Q: What does r²SCAN give for InGa5P6 (P-4m2)?
A: The unit-cell edge length a is 3.901 Å and the lattice parameter c is 16.63 Å.

Task: estimate the r2SCAN+SOC result for a neutral Ta-on-Mo antisite in Ta2MoSi2C5 (P3m1) (40-atom cell).
Answer: near-Fermi-level density of states (DOS, window half-width ≈ 0.4 eV) 0.389 states/eV per atom

Task: estimate the PET-OMAD-S (machine-learned potential) result for Pb4Cd2TeSSe4 (C2).
Answer: volume per atom 26.7 Å3/atom

Task: estimate the GGA-PBEsol result for the (100) GdPt2Si2 surface (P4/nmm) (film thickness 8.3 Å).
Answer: avg. NN distance rNN 2.517 Å, vertical distance between the film's topmost and bottommost nuclei 6.521 Å and shortest interatomic distance d_min 2.356 Å

Task: estimate the BEEF-vdW result for Ag2HgSiOTe2Se (Cm).
Answer: orientationally averaged effective hole mass (harmonic average) 0.642 m0

Q: What does rMS-RPBEl give for In on the Ti site (InTi) in L12 TiPt3 (1 of 8 replaced)?
A: The near-Fermi-level density of states (DOS, window half-width ≈ 0.4 eV) is 0.455 states/eV per atom.

Q: What does PET-OMat-S (machine-learned potential) give for MgTiNi (P4/nmm)?
A: The minimum optical phonon frequency ω_min at the Γ point (imaginary modes negative) is 104.2 cm⁻¹.

Q: What does HSE give for Bi on the Ti site (BiTi) (5-fold site) in HfTi2GeO8 (Cm) (1 of 6 replaced)?
A: The substitution energy is 8.02 eV.